formula	space group	theory	result
Sc2ZrCo	Cmcm	r²SCAN	unscreened intraband plasma energy 2.79 eV; lowest bare plasma energy over all polarisations 1.47 eV; lowest plasmon frequency 14.74 eV; solar absorptance of an opaque sample 43 %; visible transmittance T_vis at a film thickness of 10 nm 22 %; hyperbolic window width 0.00 eV
Ba4Nb3VO12	Im-3m	r2SCAN+U	V/N 14 Å³ per atom
Rb6HgO4	P63mc, No. 186	r²SCAN	V/N 23 Å³ per atom
Fr4TlBr5	I4, No. 79	r2SCAN+rVV10 shifted to the HSE06 gap	photon energy hν at the 1 per micron onset of direct absorption 4.77 eV; calculated onset–gap separation (E_onset − E_gap) 0.03 eV; photon energy hν at the 10 per micron onset of direct absorption 4.77 eV; direct-transition absorption coefficient α(589 nm) 0.00 per μm; limiting efficiency of a 0.5-micrometre-thick solar cell based on the direct absorption spectrum 0.0 %